We ran DFT (PBEsol) on HfPt$_2$Ni (space group P4/mmm, No. 123) and found that its cell volume per atom is 14.8 Å^3/atom. We ran PET-OMat-S+D3(BJ) (machine-learned potential) on Li4CaAs2 (space group R-3m) and found that its elastic stiffness c44 is 35.97 GPa, its Voigt-Reuss-Hill Poisson ratio ν$_{VRH}$ is 0.143, its speed of sound (longitudinal, polycrystalline) is 5.732 km/s, its shear sound speed (polycrystalline) is 3.700 km/s and its θ$_D$ from elastic constants is 471.9 K. When Ni3SnN (space group Pm-3m) (+3% biaxial strain in the (111) plane) is calculated with optB88-vdW, the mean density of states in a window of roughly ±0.2 eV centred on E$_F$ is 0.851 states/eV per atom, the elastic strain energy is 11.07 meV per atom and the average of the two in-plane principal stresses (tension taken as positive) is 4.418 GPa. When HgMg$_3$Te$_3$Se (space group R3m, No. 160) is calculated with DFT-LDA, the electron effective mass m* is 0.12 mₑ.